Calculated properties

With HSE06 on r²SCAN+rVV10 geometries, we obtain for the polar Pca2₁ phase of HfO2 with 6.25 cat.% Y and compensating vacancies on 1.56% of O sites ((111) film at 0% biaxial strain, one quasi-random Hf30Y2O63 cell, uniform polarization reversal with the polar and spacer layers swapping roles) (remark: not checked against measurements) a switching barrier of 61.5 meV per formula unit.